DFT results

Crystal & Space group & System & observed & Theory & Remark & Result \\
\hline
strontium iron nitride (SrFeN$_2$) & Cmce, orthorhombic & biaxially strained by +2.25% in the (100) plane, cell otherwise fixed & - & r²SCAN+rVV10 & - & density of states within about 0.4 eV of the Fermi level 0.613 states/eV per atom \\
Y$_2$C$_3$N$_6$ & C2/m, monoclinic & -1% uniaxial strain parallel to [010] & - & TM & - & computed band gap 2.30 eV \\
Ca-Zn compound CaZn & Cmcm, orthorhombic & +3.6% shear, axes [100] and [010] & - & r²SCAN & - & computed band gap 0.00 eV \\
molybdenum aluminum ruthenium nitride (Mo$_4$AlRuN$_2$) & P$\bar{6}$m2, hexagonal & -1.5% strain along the [11$\bar{2}$0] axis, no transverse cell relaxation & - & GGA-PBEsol & - & density of states within about 0.2 eV of the Fermi level 0.616 states/eV per atom; energy relative to the unstrained cell 3.421 meV/atom; uniaxial stress, positive in tension -5.949 GPa \\
ordered SnS$_{0.6}$Te$_{0.4}$ & Immm, orthorhombic & - & - & LDA & - & lowest optical phonon at the zone centre (negative if imaginary) -80.86 cm⁻¹ \\
manganese selenide (Mn$_3$Se$_4$) & P6$_3$/m, hexagonal & magnetic ordering: ferromagnetic & - & MS0 & - & density of states within about 0.4 eV of the Fermi level 0.409 states/eV per atom; spin polarisation near the Fermi level 97.41 %; largest spin moment on one atom 4.209 μB \\
C$_{17}$H$_{10}$FN$_3$O$_2$ & P$\bar{1}$, triclinic & at 4.5 GPa & - & DD-r²SCANH & - & computed band gap 3.76 eV \\
Pt-Pd-Zn compound PtPd$_4$Zn$_5$ & P4/mmm, tetragonal & - & - & LDA & doubtful: it includes the strain energy of another functional's geometry & formation energy -0.55 eV/atom \\
Ir-Cu compound IrCu$_5$ & R32, rhombohedral & under biaxial strain of -2.25% in the (10$\bar{1}$0) plane & - & r²SCAN & - & computed band gap 0.00 eV \\
vanadium monoxide (VO) & P$\bar{6}$2m, hexagonal & - & - & GGA-PBEsol & - & magnetic moment 0.30 μB/atom \\
Ti-V-Fe compound Ti$_2$V$_3$Fe & R$\bar{3}$m, rhombohedral & - & - & r²SCAN & - & density of states within about 0.2 eV of the Fermi level 0.870 states/eV per atom; shear modulus (Hill average) 64.31 GPa; Young's modulus (Hill average) 172.6 GPa; elastic constant C11 253.5 GPa; elastic constant C12 124.6 GPa; elastic constant C13 153.7 GPa \\
hafnium zirconium bismuth phosphide (Hf$_3$ZrBi$_2$P$_2$) & P3m1, trigonal & - & - & r²SCAN & - & bulk modulus 118 GPa \\
selenium trioxide (SeO$_3$) & Cmcm, orthorhombic & - & - & r²SCANh & - & computed smallest direct gap 3.862 eV \\
iridium silicide (IrSi$_2$) & Fm$\bar{3}$m, cubic & - & - & WC & - & volume 15.4 Å³/atom \\
cobalt ruthenium antimonide (CoRu$_2$Sb) & Fm$\bar{3}$m, cubic & under biaxial strain of +2% in the (111) plane & - & GGA-PBEsol & - & volume 14.5 Å³/atom \\
Nb-Mo-Co compound NbMoCo$_6$ & P4/mmm, tetragonal & - & - & LDA & - & magnetic moment 0.38 μB/atom \\
copper molybdenum fluoride (CuMoF$_6$) & P3, trigonal & - & - & N12 & doubtful: it includes the strain energy of another functional's geometry & energy relative to the R-3 order 104.6 meV/atom \\
Li$_2$KAsI$_6$ & R$\bar{3}$, rhombohedral & - & - & MACE-MPA-0 (machine-learned potential) & without LO-TO splitting & highest zone-center phonon 228 cm-1 \\
triiron aluminide (Fe$_3$Al) & Fm$\bar{3}$m, cubic & -3.6% strain along the [111] axis, no transverse cell relaxation & unstrained Fe3Al (Fm-3m): saturation moment per atom = 1.3 μB & GGA-PBEsol & - & magnetic moment 1.37 μB/atom \\
TiCo4Cu & F-43m & - & - & SevenNet-l3i5 (machine-learned potential) & - & lowest optical phonon at the zone centre (negative if imaginary) 37.67 cm⁻¹ \\
InAl$_5$P$_2$As$_4$ & P3m1, trigonal & under biaxial strain of -1% in the (0001) plane & - & r²SCAN+D3(BJ) & - & hole mass (harmonic mean over directions) 0.310 m_e; median energy of the optical transitions 4.904 eV \\
Be2SnPbPAs3 & P1 & - & - & N12 & doubtful: it includes the strain energy of another functional's geometry & formation energy -0.04 eV/atom \\
Pt-Ag-Sn compound PtAgSn$_6$ & R$\bar{3}$, rhombohedral & - & - & r²SCAN & - & bulk modulus 60 GPa \\
scandium zirconium selenide (Sc$_4$ZrSe) & C2/c, monoclinic & - & - & MACE-MPA-0 (machine-learned potential) & - & shear modulus (Hill average) 28.17 GPa; Young's modulus (Hill average) 72.93 GPa; Poisson's ratio (Hill average) 0.294; longitudinal speed of sound in a polycrystal 4.913 km/s; transverse speed of sound in a polycrystal 2.652 km/s; elastic Debye temperature 304.8 K \\